Q: What does WC give for AlRu4Ta2Ti(11-20) (space group R-3m) (4.3 Å thick film)?
A: The vacuum work function is 4.32 eV.

Task: estimate the r2SCAN+SOC result for the (11-20) surface of Sc4Pt3Ga (space group R-3m) (11.6 Å film).
Answer: vacuum work function 3.77 eV

Task: estimate the DFT-r2SCAN result for Mo2Ta3W2(010) (space group P-1) (11.9 Å thick film).
Answer: vacuum work function 4.15 eV

Q: What does WC give for Mo5Nb(010) (space group C2/m) (6.7 Å thick film)?
A: The vacuum work function is 4.38 eV.

Q: What does DFT-HSE06 give for a (010)-oriented film of Sc6Se5Si (approximately 12 Å thick, {110} in cubic notation, with aluminum replacing the outermost scandium)?
A: The vacuum work function is 4.54 eV.

Q: What does DFT-PBEsol give for the (110) surface of Y4ZnAl3 (space group P4/mmm) (12.4 Å film)?
A: The vacuum work function is 3.58 eV.

Q: What does DFT-r2SCAN give for the (11-20) surface of Ir3RhCo4 (space group R3m) (5.3 Å film)?
A: The vacuum work function is 4.79 eV.

Q: What does DFT-PBEsol give for the (100) surface of Zr2CSi (space group Pmn21) (4.8 Å film)?
A: The vacuum work function is 3.51 eV.

Task: estimate the DFT (LDA) result for a (10-10) film of Sc3Ru2NiSn3 (about 13 Å thick (on the ordered crystal's own axes), with Hf for the outermost Sc).
Answer: vacuum work function 4.45 eV

Task: estimate the DFT-r2SCAN result for a (100)-oriented film of AuCaGa2Pd (about 8 Å thick, orientation given in the ordered crystal's axes, with copper in place of the outermost gold).
Answer: vacuum work function 3.74 eV

Task: estimate the DFT-PBEsol result for ordered CoGa0.8Al0.2(101) (space group P4/mmm) (8.3 Å thick film).
Answer: vacuum work function 4.17 eV

Task: estimate the DFT (LDA) result for a (10-10)-oriented film of CuTe2Ti6 (around 12 Å in thickness, indices relative to the ordered structure's axes) (remark: doubtful: the cells may be in different spin or electronic states, so their differences needn't come from the stated change).
Answer: vacuum work function 3.48 eV

Q: What does r2SCAN+SOC give for Ag2Ca3Zn(101) (space group P4/mmm) (10.3 Å thick film)?
A: The vacuum work function is 3.14 eV.

Task: estimate the DFT-PBEsol result for iridium oxide(101) (space group P4_2/mnm) (5.2 Å thick film).
Answer: vacuum work function 5.29 eV

Task: estimate the DFT (LDA) result for a (001) film of Ir2Ni (about 12 Å thick ({110} on the underlying cubic axes)).
Answer: vacuum work function 5.04 eV

Q: What does r2SCAN+rVV10 give for Al2BIr6(111) (space group Fm-3m) (18.1 Å thick film)?
A: The vacuum work function is 5.46 eV.

Q: What does DFT-r2SCAN give for the (11-20) surface of FePt2Au (space group R-3m) (8.3 Å film)?
A: The vacuum work function is 4.83 eV.

Task: estimate the optB88-vdW result for Na2Ni2S4Ti(010) (space group C2/m) (7.0 Å thick film).
Answer: vacuum work function 4.47 eV

Q: What does HSE12 give for Sc4Zn(101) (space group I4/mmm) (12.7 Å thick film)?
A: The vacuum work function is 3.04 eV.

Task: estimate the BEEF-vdW result for Cu2NiSn4(010) (space group C2/m) (10.3 Å thick film).
Answer: vacuum work function 4.54 eV

Task: estimate the DFT-PBEsol result for a (101)-oriented film of Mg5Y (film thickness ca. 13 Å, Miller indices {301} referred to the underlying tetragonal lattice).
Answer: vacuum work function 3.61 eV

Task: estimate the DFT-PBEsol result for BiCoCuIn(110) (space group Pmc2_1) (16.1 Å thick film).
Answer: vacuum work function 4.16 eV

Q: What does DFT-HSE06 give for Al3Mo5(001) (space group I4/mcm) (11.1 Å thick film)?
A: The vacuum work function is 4.42 eV.

Task: estimate the r2SCAN+SOC result for a Mo atom occupying a Nb lattice site in a sheet of Nb2PdTe6 (1/6 substitution).
Answer: vacuum work function 4.66 eV

Task: estimate the DFT-r2SCAN result for the (001) surface of WIrCo2 (space group Cmcm) (8.3 Å film).
Answer: vacuum work function 5.11 eV

Q: What does r2SCAN+SOC give for Ga3Ti2(100) (space group P4/m) (9.3 Å thick film)?
A: The vacuum work function is 4.08 eV.

Task: estimate the DFT-r2SCAN result for AgCaLaY(110) (space group P4mm) (12.8 Å thick film).
Answer: vacuum work function 2.88 eV

Q: What does DFT-PBEsol give for a (10-10) film of Hf3RhPd2Al3 (about 12 Å thick (on the ordered crystal's own axes), with Ag for the outermost Pd)?
A: The vacuum work function is 3.97 eV.

Q: What does DFT-PBEsol give for N2Zr3(0001) (space group R-3c) (5.2 Å thick film)?
A: The vacuum work function is 4.53 eV.

Task: estimate the DFT-PBEsol result for CaPZr(100) (space group P4/nmm) (10.3 Å thick film).
Answer: vacuum work function 3.42 eV

Q: What does DFT-HSE06 give for BRh6Sc2(111) (space group Fm-3m) (9.1 Å thick film)?
A: The vacuum work function is 4.36 eV.

Q: What does DFT-r2SCAN give for Al2IrMg4Pt(11-20) (space group P-6m2) (10.8 Å thick film)?
A: The vacuum work function is 4.19 eV.